[r²SCAN] BeSnN2 [Pna21]: calculated nonpolar reference bandgap = 1.24 eV
[r2SCAN+rVV10 and r2SCAN] AgAl2AuTe4 [I-4, tetragonal]: maximum longitudinal piezoelectric stress coefficient = 0.14 C m⁻², piezoelectric coefficient d33 maximized over crystal orientation = 2.8 pC/N, maximum shear piezoelectric response d_shear = 7.5 pC/N, absolute hydrostatic piezoelectric constant dh = 0.0 pC/N, max. longitudinal piezo voltage constant g = 27.1 mV m/N, max. coupling kt² = 0.2 %
[r2SCAN+U] CoCrCuO4 [P4122, tetragonal]: mean vibrational wavenumber of the Cu sublattice = 162 cm⁻¹, mean vibrational wavenumber of the Co sublattice = 340 cm⁻¹, mean vibrational wavenumber of the Cr sublattice = 321 cm⁻¹, mean vibrational wavenumber of the O sublattice = 504 cm⁻¹
[PBEsol + spin-orbit coupling] GaGeHf4 [I422, tetragonal]: high-energy cut-off of the phonon spectrum = 31 meV
[r2SCAN + spin-orbit coupling] Ge2S6Si [Ibam, orthorhombic], holes: Seebeck coefficient at 900 K and a carrier concentration of 1e+18 cm⁻³ = 715 uV/K, Seebeck coefficient at 900 K and a carrier concentration of 1e+19 cm⁻³ = 516 uV/K, Seebeck coefficient at 900 K and a carrier concentration of 1e+20 cm⁻³ = 320 uV/K, Seebeck coefficient at 900 K and a carrier concentration of 1e+21 cm⁻³ = 133 uV/K
[r2SCAN+U] γ-CoV2O6 [P-1], at 300 K: median free path ℓ of the phonons that carry heat = 27 nm, median phonon group velocity (heat-carrying modes) = 3.4 km/s, median relaxation time of heat-carrying phonons = 6.7 ps
[r2SCAN + spin-orbit coupling] Cu2C3N3H3I2 [Cmc21, orthorhombic], conduction electrons (remark: The undoped crystal's own electrons and holes change the coefficient by 10 μV/K or more up to 10¹⁹ per cm³ at 900 K, and the second set's often at heavier doping and lower temperature too. Those values, of which some even have their sign reversed, hang on the gap, and on giving electrons and holes the same relaxation time. r2SCAN usually makes a gap too narrow. HSE06 gives these bands a gap of 2.00 eV): (S²σ/τ)_max at T = 300 K = 6.9 ×10¹⁰ W/(m K² s), (S²σ/τ)_max at T = 600 K = 9.4 ×10¹⁰ W/(m K² s), (S²σ/τ)_max at T = 900 K = 9.4 ×10¹⁰ W/(m K² s)
[HSE] thulium phosphide [Fm-3m, cubic], conduction electrons: Seebeck coefficient at 600 K and a carrier concentration of 1e+18 cm⁻³ = -11 uV/K, Seebeck coefficient at 600 K and a carrier concentration of 1e+19 cm⁻³ = -11 uV/K, Seebeck coefficient at 600 K and a carrier concentration of 1e+20 cm⁻³ = -14 uV/K, Seebeck coefficient at 600 K and a carrier concentration of 1e+21 cm⁻³ = -30 uV/K
[r2SCAN + spin-orbit coupling] Al2InN3 [Cc, monoclinic], conduction electrons: Seebeck coefficient at 600 K and a carrier concentration of 1e+18 cm⁻³ = -407 uV/K, Seebeck coefficient at 600 K and a carrier concentration of 1e+19 cm⁻³ = -217 uV/K, Seebeck coefficient at 600 K and a carrier concentration of 1e+20 cm⁻³ = -74 uV/K
[HSE06 + spin-orbit coupling] HgBeS2 [I-42d], electrons: Seebeck coefficient at 300 K and a carrier concentration of 1e+18 cm⁻³ = -319 uV/K, Seebeck coefficient at 300 K and a carrier concentration of 1e+19 cm⁻³ = -140 uV/K, Seebeck coefficient at 300 K and a carrier concentration of 1e+20 cm⁻³ = -39 uV/K
[r2SCAN+rVV10] olivine-type Ca2Se4Si (remark: without LO-TO splitting): highest Γ-point phonon frequency = 445 cm⁻¹
[r2SCAN and HSE06] Ag2F14ZnZr2 [C2/m, monoclinic]: optical permittivity ε_opt = 2.62, lattice contribution to the permittivity ε_latt = 6.09, refr. index = 1.62, optical anisotropy Δn = 0.218, reflectance in the transparent region below the gap = 0.056, electronic part of the polarisability (αel) = 23.0 Å³ per formula unit